DFT results

Formula  System  Theory  Remark  Standard deviation of the formation energy over sites, charge state -1 [eV]
an O vacancy holding one H in amorphous In-Sn-Zn oxide (In:Sn:Zn = 1:1:1)  Fermi level at the conduction band minimum, against ½O2 and ½H2  DD-PBE0  a learned potential made the glass; not checked against measurements; some of its traps are shallow in r2SCAN, and may ionise in a larger cell; at some sites another trap is over 1 eV lower  0.86